Simulation summary

- tetragonal In3PSb2 [I4/mmm]: DFT (PBEsol) density of states within about 0.2 eV of the Fermi level 0.593 states/eV per atom
- trigonal SnGe11 [P3m1]: PET-MAD-S 1.6 (machine-learned potential) shear modulus (Hill average) 34.49 GPa, Young's modulus (Hill average) 86.05 GPa, elastic constant C11 104.9 GPa, elastic constant C12 36.57 GPa, elastic constant C13 24.72 GPa, elastic constant C33 129.8 GPa